Computed values

| Formula | Symmetry | System | Method | Remark | A_iso(⁴⁷Ti) [MHz] | ⁴⁷Ti anisotropic hyperfine coupling b (A∥ = a + 2b) [MHz] | Nuclear quadrupole coupling constant CQ of ⁴⁷Ti [MHz] | Local spin population from Voronoi analysis [electrons] |
|---|---|---|---|---|---|---|---|---|
| rutile TiO2 | P42/mnm | Mg on Ti's site next to Mg on Ti's site, charge -1, spin 1/2, about C1 symmetry, nucleus: Ti with 6 O at 1.80 to 2.16 Å, 2.16 Å from the atom with the most spin | DD-PBE0 on HSE06 geometries | this charge is never the stable one | 1.16 | -0.04 | -42.7 | -0.006 |